Simulation summary

compound  case  method  remark  ΔE_seg of the lowest-energy segregation site vs. the most stable bulk Mo site (negative = favourable) [eV]
Ti at the Σ = 9 (114)[1-10] symmetric tilt grain boundary in bcc Mo  1.19 solute atoms per nm²  DFT-PBEsol  the same calculation in r2SCAN missed its lab check  -0.20